Simulation summary

RPBE run on Si diffusion along the Σ13 (431)[-111] symmetric tilt grain boundary in bcc Mo (remark: the same calculation in r2SCAN missed its lab check) finished: energy of the substitutional Si above the most stable state of Si there = 0.00 eV, energy of the pair of substitutional Si and a vacancy on Mo sites above the most stable state of Si there = 1.40 eV, energy of the Si interstitial or interstitialcy above the most stable state of Si there = 0.94 eV
DFT-r2SCAN run on near-interfacial V_O defect containing 2 added H atoms, a-HfO2 on a-InGa3Zn2O8, distance from interface 1 into the amorphous InGa3Zn2O8: 0.7 Å (remark: one site in one model; a nearby site is lower; a lower state of another sort isn't counted; a lower structure may be missing; the passivant doesn't stay bonded at the defect; includes a wider rearrangement of the stack; not checked against measurements) finished: binding energy (positive if bound) relative to 2 separate atoms of interstitial H 4.9 Å into the amorphous InGa3Zn2O8 (Fermi level at the VBM of amorphous InGa3Zn2O8) = -0.86 eV, binding energy (positive if bound) relative to 2 separate atoms of interstitial H 4.9 Å into the amorphous InGa3Zn2O8 (Fermi level at mid-gap of amorphous InGa3Zn2O8) = -0.86 eV, binding energy (positive if bound) relative to 2 separate atoms of interstitial H 4.9 Å into the amorphous InGa3Zn2O8 (Fermi level at the CBM of amorphous InGa3Zn2O8) = -0.86 eV
binary-encounter-Bethe (BEB) theory on G0W0 levels//ωB97X-D3(BJ) run on gaseous TiF(OH), name: fluoro(hydroxo)titanium (remark: not checked against measurements) finished: electron-impact ionization rate coefficient (Maxwellian electrons, kT = 2 eV) = 3.7e-16 m³/s, electron-impact ionization rate coefficient (Maxwellian electrons, kT = 3 eV) = 2.1e-15 m³/s, electron-impact ionization rate coefficient (Maxwellian electrons, kT = 5 eV) = 1.1e-14 m³/s, electron-impact ionization rate coefficient (Maxwellian electrons, kT = 10 eV) = 5.1e-14 m³/s
HSE06 on r2SCAN geometries run on amorphous Ga-Zn-O with Ga:Zn = 1:2, O atom (bonded to 1 Ga and 2 Zn at 1.87 to 2.03 Å), melt-quench model no. 4, without defects (remark: such values missed their lab check; a learned potential made the glass) finished: quadrupole coupling C_Q of ¹⁷O = 4.94 MHz
DD-PBE0 on HSE06 geometries run on alpha-quartz GeO2 in P3121, N on O's site next to interstitial H, charge +1, spin 1/2, about C1 symmetry finished: net spin on all the Ge atoms = -0.01 electrons, net spin on all the H atoms = 0.05 electrons, net spin on all the N atoms = 0.89 electrons, net spin on all the O atoms = 0.08 electrons
CCSD(T)//PBE0-D3(BJ) run on gas-phase reaction Co(MeCp)(cod) → Co(cod) + MeCp, cod: 1,5-cyclooctadiene (remark: not checked against measurements; the program warned about an electronic state) finished: bond dissociation enthalpy at 298 K = 433.7 kJ/mol
harmonic transition-state theory on optB88-vdW//rev-vdW-DF2 run on the reaction Hf(NH3)Br2* → Hf(NH3)Br* + Br* on Hf/N-terminated HfN(100) (remark: the same calculation in rev-vdW-DF2 missed its lab check on barriers; a lower minimum than the products' lies just after the saddle) finished: log10 of the backward rate constant in s⁻¹ (300 °C, per site at unit coverages) = 11.7
r2SCAN+rVV10 run on bare Cu2O(111), reaction InMe3 → InMe2* + Me* (dissociative adsorption), lateral cell size 1.24 nm² (remark: not checked against measurements; the reference surface relaxed to a lower form; the surface rearranged as it relaxed) finished: reaction energy (from the separated reactants to the product) = -1.95 eV
PBEsol (partly with r2SCAN force constants) + T-matrix and Boltzmann transport run on monoclinic HfO2 in P21/c, As on O's site, threefold O site, charge +1, As relaxed off the site, like an interstitial beside a vacancy, no free-carrier scattering, 1e20 defects/cm³, averaged over directions (remark: the same calculation in r2SCAN missed its lab check on dopants that give free carriers; the host's anharmonic force constants fit less well than usual) finished: lattice thermal conductivity at 300 K (with only the defect's mass change) = 12.6 W/(m K)
DD-PBE0 on HSE06 geometries run on MgO in Fm-3m, Al on Mg's site next to B on Mg's site, charge +1, spin 1/2, about Cs symmetry, nucleus: Al with 6 O at 1.91 to 2.07 Å, part of the defect, 3.5 Å from the atom with the most spin finished: net spin on the atom (in its Voronoi cell) = -0.001 electrons
r2SCAN + T-matrix and Boltzmann transport run on zinc-blende GeSi in F-43m, Rh on Si's site, ordered model, neutral, 1 unpaired electron, 1e20 defects/cm³ (remark: this method missed its lab check; leaves out scattering by the defect's spin or reorientation; rough, as its electronic state depends on the k-points; the real, disordered material conducts heat much less well) finished: lattice thermal conductivity at 300 K (with only the defect's mass change) = 65.8 W/(m K), lattice thermal conductivity at 300 K (with only the defect's force-constant change) = 31.1 W/(m K)
HISS run on substitutional F at the O site in amorphous InGaZnO4, site: O, original bonds: O–In 2.05 Å, O–In 2.06 Å, O–In 2.12 Å (remark: a learned potential made the glass; not checked against measurements; one site in one model) finished: Fermi level, counted upwards from the conduction band minimum, at which the ion takes two electrons and parts into a neutral O vacancy and a distant ion (charge +1) = 0.23 eV
r2SCAN (VASP) run on InP in F-43m, interstitial Li at the intrinsic stacking fault on (111), charge +1 (remark: not checked against measurements; uncertain by about 0.005 eV from the potential step across the fault) finished: segregation energy (on the lowest site in the fault, negative if bound, from the side of the polar fault on which the guest's energy is lower) = 0.193 eV, segregation energy (on the lowest site near the fault, negative if bound, from the side of the polar fault on which the guest's energy is lower) = -0.001 eV
r2SCAN ΔSCF on r2SCAN+rVV10 geometries run on hydroxylated α-Al2O3(0001) (15.3 bridging OH/nm²), C atom (in a molecule with no bond to the surface; bonded to 3 H and Al; one of 3 alike) of intact adsorbed Al2Me6, θ = 0.73 nm⁻² (remark: its lab check passed, but had no case like this; partly dissociated, with a bond stretched by over 18%) finished: core-level C 1s binding energy (from the vacuum level of the adsorbate-free surface, calibrated to one measured line) = 287.41 eV
harmonic transition-state theory on r2SCAN+rVV10//rev-vdW-DF2 run on dissociation of adsorbed MoOCl4 into adsorbed MoCl4 and O on the Mo-covered, Si-terminated Mo3Si(110) surface (17.7 Mo nm⁻²), lateral cell area: 1.35 nm² (remark: the same calculation in rev-vdW-DF2 missed its lab check on clean surfaces' barriers; an adsorbed state may be short-lived; it may split as it lands; the saddle has no imaginary mode on a rigid slab; may be too fast, as any rise to the separated fragments isn't counted; a reactant or product has no intact minimum) finished: log10 of the forward rate constant in s⁻¹ (200 °C) = 10.2, log10 of the forward rate constant in s⁻¹ (300 °C) = 10.6, log10 of the forward rate constant in s⁻¹ (400 °C) = 10.9
r2SCAN on HSE06 geometries run on silicon, gold-gallium pair (Au_Si–Ga_Si), charge +1, spin 1/2, about Cs symmetry, nucleus: Si with 4 Si at 2.36 Å, 3.78 Å from the atom with the most spin (remark: the isotropic part lacks core polarization) finished: isotropic ²⁹Si hyperfine coupling a = -11.5 MHz, axial ²⁹Si hyperfine coupling b (A∥ = a + 2b) = -3.02 MHz
RPBE//r2SCAN+rVV10 run on hydrogen-covered AlN(0001), reaction GaH(g) → GaH* (adsorption of a growth species), θ(H) = 3/4, in-plane cell area 1.00 nm² (remark: not checked against measurements) finished: adsorption energy (negative if bound) = -2.10 eV
HISS run on gallium(III) nitride, aluminum-hydrogen pair (Al_Ga–H_i), spin-polarized, total moment 1 μB at charge state 0 and 0 μB at charge state -1 (remark: one charge is never the lowest (negative U); the pair isn't bound at some charges; such values missed their lab check) finished: relaxation energy (charge 0, from the geometry of charge -1) = 1.09 eV, Huang Rhys factor (charge 0, from the geometry of charge -1) = 23, effective phonon energy (charge 0, along the 0/-1 configuration coordinate) = 44 meV, relaxation energy (charge -1, from the geometry of charge 0) = 1.29 eV, Huang Rhys factor (charge -1, from the geometry of charge 0) = 24, effective phonon energy (charge -1, along the 0/-1 configuration coordinate) = 51 meV
ωB97M-V/SMD//B3LYP-D4 run on Si-O bond-breaking step in the wet etch of Si(OH)3-OHf(OH)3 (cluster model of Hf silicate) by aqueous F⁻, 3 additional explicit water molecules, 1 M etchant, associative mechanism (remark: this method missed its lab check; includes the metal's uptake of water; the metal may hold too few waters; forms with a further bridge, which can be much lower, were left out) finished: electronic energy of the first transition state relative to the separated reactants (Si-F forms) = -109.0 kJ/mol, electronic energy of the first intermediate relative to the separated reactants (adduct) = -117.2 kJ/mol, electronic energy of the second transition state relative to the separated reactants (2 H transfers) = -72.7 kJ/mol, electronic energy of the second intermediate relative to the separated reactants (adduct) = -122.5 kJ/mol, electronic energy of the third transition state relative to the separated reactants (Si-O breaks) = -103.5 kJ/mol
transition-state theory on HSE06-D3(BJ)//r2SCAN+rVV10 run on hydroxylated bixbyite In2O3(111), with 3.4 bridging OH per nm², reaction O-InMe2* + O3 → O-InMe(OOOMe)* (oxidant's insertion; following O-H* + InMe3 → O-InMe2* + CH4; the grafted In is bonded to one O and one OH of the surface), 1.78 nm² cell (remark: not checked against measurements; a barrierless path may exist; one determinant describes ozone poorly; the saddle may be that of another motion; the surface has already gained unpaired spins) finished: log10 of the rate constant of crossing the barrier in s⁻¹ (from the adsorbed state, 100 °C) = 10.7, log10 of the rate constant of crossing the barrier in s⁻¹ (from the adsorbed state, 200 °C) = 11.1, log10 of the rate constant of crossing the barrier in s⁻¹ (from the adsorbed state, 300 °C) = 11.4, log10 of the rate constant of crossing the barrier in s⁻¹ (from the adsorbed state, 400 °C) = 11.5
a mean-field microkinetic model on optB88-vdW//rev-vdW-DF2 (worse than guessing on published processes) run on thermal ALD of Rh on Rh(111) from [RhCl(CO)2]2, then N2H4, doses: 10 Pa for 2 s then 100 Pa for 10 s, with 5 s purges (remark: this model missed its lab check; the model has no sink for the precursor's carbon, so any that stays limits growth; unlimited, CVD-like growth from an endless supply of gas) finished: net Rh growth per cycle (400 °C) = 170 atoms/nm²
rev-vdW-DF2 run on Q³ α-cristobalite SiO2(101) surface (4.9 SiOH nm⁻²), band of the Si-O stretch of OH bonded to Si and Zr (one mode per cell) at the reacting site after the step O-SiMe3* + ZrCl4 → O-ZrCl3* + SiMe3Cl (earlier: SiMe3(NMe2) binds at O-H and loses NMe2 as HNMe2), A_cell = 1.6 nm² (remark: the product may have lower forms) finished: mean length of the stretching bonds = 1.684 Å
optB86b-vdW on r2SCAN geometries run on titanium monosilicide in Pnma, cobalt at the titanium position finished: magnetic moment of Co = 0 μB
DFT-r2SCAN run on amorphous phase of In-Ga-Zn-O with 5:1:6 cation stoichiometry, O atom (bonded to 3 In and 1 Zn at 1.96 to 2.25 Å), melt-quench model no. 6, without defects (remark: such values missed their lab check; a learned potential made the glass) finished: quadrupole coupling C_Q of ¹⁷O = -1.98 MHz, field-gradient asymmetry η = 0.88
r2SCAN+rVV10//rev-vdW-DF2 run on HCHO adsorbed on Al/Cu-terminated η2-CuAl(001) (axes b < c < a) (remark: the same calculation in rev-vdW-DF2 missed its lab check on binding energies) finished: harmonic free energy of adsorption at 10 Pa (200 °C) = -0.95 eV, harmonic free energy of adsorption at 10 Pa (300 °C) = -0.70 eV, harmonic free energy of adsorption at 10 Pa (400 °C) = -0.44 eV
DFT-r2SCAN run on N substituting for O near the a-SiO2/a-InGaZnO4 interface, distance from interface 2 into the amorphous InGaZnO4: 1.1 Å (remark: one site in one model; a metastable level in HSE06; the glass itself may hold the carrier; the same calculation in HSE06 missed its lab check) finished: transition level above valence band of amorphous InGaZnO4 (0/-1) = 0.49 eV
LAK on r2SCAN geometries run on amorphous-phase Ga2O3, O atom (neighbours Ga at 1.85 Å (which has 5 O), Ga at 1.87 Å (4 O), Ga at 1.95 Å (5 O); 2.57 Å from the defect) at an O vacancy holding one H (charge -1; as H on metal; the missing O was bonded to 3 Ga; nearest metals Ga at 1.7 Å, Ga at 1.7 Å, Ga at 2.0 Å, Ga at 3.3 Å and Ga at 3.3 Å) (remark: such values missed their lab check; a learned potential made the glass; metals trap two of the electrons) finished: quadrupole coupling C_Q of ¹⁷O = 4.47 MHz, field-gradient asymmetry η = 0.61
RPBE on r2SCAN geometries run on molybdenum disilicide in I4/mmm, vacancy-mediated palladium diffusion, occupying the Mo lattice site, associated with a missing Mo atom (remark: not checked against measurements; may not be converged with the cell's size) finished: solute-vacancy binding energy (positive if they attract) = 0.25 eV
DD-r2SCAN run on wurtzite beryllia in P63mc, vacancy on the beryllium sublattice, spin-polarized, total moment 2 μB at charge state 0 and 1 μB at charge state -1 (remark: from an extrapolated curve; such barriers missed their lab check, and real ones can be far lower) finished: classical capture barrier from the configuration-coordinate curves (hole capture at charge -1) = 0.64 eV
DFT-r2SCAN run on cubic SiC (3C, F-43m) with 3.12% of the silicon atoms replaced by magnesium (1.5×10²¹ cm⁻³), periodically repeated neutral dopants, lattice constants fixed at the undoped r2SCAN values, no SOC (remark: not checked against measurements; its carriers are neither clearly free nor bound) finished: magnetic moment per dopant = 2 μB, magnetic moment on Mg = 0.05 μB, magnetic moment on Mg's neighbors = 0.69 μB
r2SCAN+rVV10 run on GaN:Be,Ge (12.5 and 12.5 cat%, respectively), layered hexagonal structure with the layers fixed flat, stress-free, Ga36Be6Ge6N48 SQS supercell, one configuration finished: effective coordination number of Ga = 3.4, mean bond length of Ga = 1.919 Å, effective coordination number of Ge = 3.6, mean bond length of Ge = 1.870 Å, effective coordination number of Be = 3.0, mean bond length of Be = 1.740 Å
DFT-r2SCAN run on an O vacancy near the interface of orthorhombic Hf0.5Zr0.5O2(100) on amorphous Al2O3, 2.8 Å into the orthorhombic Hf0.5Zr0.5O2 from interface 2, at a site bonded to 2 Hf + 2 Zr (remark: one site in one model; the same calculation in HSE06 missed its lab check) finished: effective correlation energy U (charge +1) = 0.16 eV, effective correlation energy U (charge 0) = 1.14 eV, effective correlation energy U (charge -1) = 0.31 eV